Computed values

compound & case & theory & remark & result \\
\hline
RuH$_{2}$(PF$_{3}$)$_{4}$ on Al-terminated RuAl(100) with 13.6 H atoms per nm² preadsorbed & slab area 1.61 × 10⁻¹⁴ cm² per cell & rev-vdW-DF2 & an adsorbed state may be short-lived; it may split as it lands & shortest F-Al distance (adsorbate F, surface Al) 2.27 Å; r$_{max}$(Ru–P), adsorbate-internal bonds 2.27 Å; r$_{max}$(F–P), adsorbate-internal bonds 1.62 Å; r$_{max}$(Ru–H), adsorbate-internal bonds 1.71 Å \\
atomic F adsorbed on Al/Rh-terminated RhAl(110) precovered with 5.9 Al(CH3) per nm² & 1.01 nm² cell & rev-vdW-DF2 & the surface itself rearranges & shortest F-Al distance (adsorbate F, surface Al) 1.73 Å \\